compound & symmetry & system & method & remark & conduction-band effective mass [m0] \\
\hline
barium antimonate & No. 15 & - & GGA-PBEsol & doubtful: it relaxed to a cell whose proportions differ from the given one's by over 8% & 0.42 \\
CH2ClI & Pna21 & +1% biaxial strain in the (001) plane, other dimensions held & LDA & - & 1.67 \\